First-principles data

[r²SCAN+rVV10] free-standing (111) slab of monoclinic (P21/c) HfO2 with 5 cation layers, 2×1 cell, bare (remark: not checked against measurements): spacing between cation layers 1 and 2 (counted from the surface, mean of both faces) = 2.803 Å, spacing between cation layers 2 and 3 (counted from the surface, mean of both faces) = 2.816 Å
[r²SCAN+rVV10] free-standing (101) slab of monoclinic (P21/c) ZrO2 with 5 cation layers, bare (remark: not checked against measurements): spacing between cation layers 1 and 2 (counted from the surface, mean of both faces) = 1.226 Å, spacing between cation layers 2 and 3 (counted from the surface, mean of both faces) = 1.966 Å